Simulation summary

| Compound | Symmetry | Theory | Wavelength at the reflectance minimum [nm] | dip reflectivity R_dip [%] |
|---|---|---|---|---|
| cubic SrMnAl3 intermetallic | Pm-3m, #221 | r²SCAN | 440 | 39 |
| tetragonal AgSe2Te | I4mm, #107 | r²SCAN | 490 | 69 |
| tetragonal La4ZnIn3 intermetallic | P4/mmm, #123 | r²SCAN | 650 | 57 |
| tetragonal BaMgAu2Ga intermetallic | I-4m2, #119 | r²SCAN | 470 | 45 |
| tetragonal Hf4TaRu5 intermetallic | P4/mmm, #123 | r²SCAN | 390 | 48 |
| Sc2ZrInB | P4/mmm | r²SCAN | 620 | 44 |
| cubic Laves phase Al2Ce | - | r²SCAN | 630 | 53 |
| HfTi7N8 | Fm-3m | r²SCAN | 420 | 9 |
| rhombohedral La4Zn3Al intermetallic | R-3m, #166 | r²SCAN | 620 | 59 |
| tetragonal MgIrIn4 intermetallic | I4/mcm, #140 | r²SCAN | 630 | 48 |
| cubic V15Rh intermetallic | Pm-3m, #221 | r²SCAN | 430 | 54 |
| monoclinic La6NP2S3 | C2/m, #12 | r²SCAN+rVV10 | 690 | 4 |
| orthorhombic Hf2GaAl5 intermetallic | Pbam, #55 | r²SCAN | 560 | 44 |
| Ba2Zn3Si | Fmmm | r²SCAN | 480 | 36 |
| SrMgCu2Ge2 | P-3m1 | r²SCAN | 610 | 29 |
| orthorhombic GeSi3Y4 | Pmm2, #25 | r²SCAN | 720 | 40 |
| hexagonal magnesium copper germanide Mg3Cu4Ge2 | P-62m, #189 | r²SCAN | 440 | 51 |
| rhombohedral silver nickel fluoride AgNiF2 | R-3m, #166 | r²SCAN+U+rVV10 | 440 | 6 |
| orthorhombic V4Ru3Ir intermetallic | Pmmm, #47 | r²SCAN | 510 | 55 |
| rhombohedral Y2Cu12Al5 intermetallic | R-3m, #166 | r²SCAN | 440 | 44 |
| Mg6RhSn2 | P-62m | r²SCAN | 470 | 59 |
| WNi2Rh3 | Cmmm | r²SCAN | 490 | 65 |
| L21 AlPd2Zr | - | r²SCAN | 400 | 33 |
| D011 Al3Ni | - | r²SCAN | 550 | 57 |
| CaLaCu2Si2 | P-3m1 | r²SCAN | 460 | 33 |
| orthorhombic scandium hafnium nitride Sc4HfN5 | Immm, #71 | r²SCAN | 690 | 1 |
| orthorhombic Ba6Ag5Bi intermetallic | Immm, #71 | r²SCAN | 550 | 37 |
| YPtZnGe2 | I-4m2 | r²SCAN | 510 | 46 |
| monoclinic YNi2Sn2 intermetallic | C2/m, #12 | r²SCAN | 570 | 42 |
| Co6AlSi | P4/mmm | r²SCAN | 410 | 46 |
| Cr2NiRu | P4/mmm | r²SCAN | 680 | 59 |
| PtCuAl4 | P4/mmm | r²SCAN | 470 | 26 |